rev-vdW-DF2 predicts that solid Co(C13H24N2)(CH2SiMe3)2 (C13H24N2 has SMILES Cc1c(C)[n+](C(C)(C)C)[c-]n1C(C)(C)C, CH2SiMe3 has SMILES C[Si](C)(C)[CH2-]) (molecular crystal, SG P21/c, 4 f.u./primitive cell) has a Co-C bond length (avg.) of 2.008 Å, a shortest intermolecular H···H distance of 2.07 Å, a smallest intermolecular C–H separation of 2.78 Å, a shortest intermolecular C···C distance of 3.65 Å and a smallest intermolecular Co–C separation of 4.37 Å.